Computed values

Co6AlGaSi4 [P6/mmm]
functional: PBEsol+SOC
N(E) within ~0.4 eV of E_F: 0.786 states/eV per atom
maximum local spin moment: 0.241 Bohr magnetons
largest single-atom μ_orb (magnitude): 0.020 Bohr magnetons

ZrVSb [I4/mmm]
functional: PBEsol
remark: without LO-TO splitting
highest phonon wavenumber at q = 0 (without LO–TO splitting): 292 cm⁻¹

Sr2CdSeO6 [Fm-3m]
functional: PBEsol
calculated VBM–CBM gap: 0.32 eV

Zn2Hg2SSe3 [P3m1]
functional: r2SCAN
average volume per atom: 25.2 Å3/atom